DFT results

We ran optB88-vdW on InSSe2Y (Cm, No. 8) and found that its electron effective mass is 0.16 m_e.
We ran HISS on a two-dimensional structure of ZnTe (zinc telluride) (R-3m, No. 166) (1L) and found that its electron effective mass is 0.12 m_e.
We ran HISS on O8Sr2Zr3 (C2/m, No. 12) and found that its electron effective mass is 1.17 m_e.
We ran SCAN+rVV10 on K2HgCl4 (C2/m) and found that its electron effective mass is 0.50 m_e.
When CsLi2BiBr6 (R-3) is calculated with HISS, the electron effective mass is 0.79 m_e.
When BrHHfSe (R3m, No. 160) is calculated with r²SCAN+SOC, the electron effective mass is 0.67 m_e.
We ran hybrid DFT (HSE06) on CrPS3Te (C2/m) and found that its electron effective mass is 0.56 m_e.
We ran MS2 on GaAl3As2Sb2 (Cm) (remark: doubtful) and found that its electron effective mass is 0.14 m_e.